Li2Ga2SO3 (Pc, no. 7)
functional: r2SCAN meta-GGA
remark: doubtful: it includes the strain energy of another functional's geometry
energy of mixing from LiGaO2 and LiGaS2 in the Pna21 structure: 63.86 meV/atom